Calculated properties

According to transition-state theory on r2SCAN+rVV10, the reaction B-O + HCl → B-Cl + H-O of one molecule with one B-O bond in BPSG with an atomic ratio B:P:Si = 3:2:14 (modeled as Si₂₈B₆P₄O₇₅) (at one 1.38 Å bond picked as typical, with the attacked B bonded to 3 O, and the leaving O to 1 B and 1 P at an angle of 142° to the bond) (remark: not checked against measurements; the glass is a bond-switching model; may be several orders of magnitude too high; no tunnelling or back reaction) has a lg k at 25 °C (rate constant k in s⁻¹, reactant molecule already beside the bond) of -14.6 and a reaction rate per bond at 25 °C in equilibrium with a gas reservoir at 1 bar (log10 of the value in s⁻¹) of -19.2.